Calculated properties

At the HSE06+D3(BJ) level, a missing oxygen atom with 2 added hydrogen atoms near the monolayer-MoS2/amorphous-Al2O3 interface (1.5 Å deep in a-Al2O3, measured from interface 1) (remark: one site in one model; shallow levels aren't counted; the passivant doesn't stay bonded at the defect; includes a wider rearrangement of the stack) shows a charge state of lowest formation energy for EF at the MoS2 monolayer VBM of 4 e and a lowest-energy charge state when the Fermi level is at the conduction band edge of the MoS2 monolayer of 2 e.